First-principles data

formula & space group & theory & remark & result \\
\hline
tin sesquiselenide (Sn$_2$Se$_3$) & P$\bar{3}$m1 & LDA & - & energy of formation -0.42 eV/atom \\
Ba2IrH5 & I4mm & HSE06 & - & lowest optical phonon at the zone centre (negative if imaginary) 87.71 cm⁻¹ \\
ZrNbSiC & P6$_3$mc & HSE06 & without LO-TO splitting & top optical phonon 619 cm-1 \\
Ba$_4$MgCdBi$_4$ & Cm & r²SCAN & - & energy of formation -0.99 eV/atom \\